Q: What does BLYP give for W2MoN3 [Amm2] (+1.5% biaxial strain in the (010) plane)?
A: The volume per atom is 11.0 Å³ per atom.

Experiment gives AgI (wurtzite, P63mc) a band gap of 2.8 eV (300 K).
Q: What does PBE0@PBE give for silver(I) iodide [Fm-3m]?
A: The computed direct gap Eg,dir is 3.930 eV.